## SrCm2O4 in Cmcm
r²SCAN results
heat of formation: -3.31 eV/atom

## Se4Tl2Zn3 in Ibam
r2SCAN+rVV10 results
heat of formation: -0.65 eV/atom

## Al(SeO3)Br·6H2O in R3
r2SCAN+rVV10 results
heat of formation: -1.23 eV/atom

## CsBaAsP6 in P1
r2SCAN+rVV10 results
heat of formation: -0.56 eV/atom

## C3NCl in P21/m
r2SCAN+D4 results
heat of formation: 0.68 eV/atom

## Rh3Y5 in P6_3/mcm
GGA-PBE results
heat of formation: -0.68 eV/atom

## Hf4TiN4Cl in P-3m1
GGA-PBE results
heat of formation: -1.58 eV/atom

## Rb2Sn(CO3)2 in R-3m
r²SCAN results
heat of formation: -1.63 eV/atom

## Cr3PbSe6Tl in C2
r²SCAN results
heat of formation: -0.73 eV/atom

## NaP2PbSe6 in Pc
r²SCAN results
heat of formation: -0.42 eV/atom

## Cl7CsFe2 in I4/mmm
r2SCAN+U+rVV10 results
heat of formation: -1.22 eV/atom

## BCePt2 in P6_222
GGA-PBE results
heat of formation: -0.86 eV/atom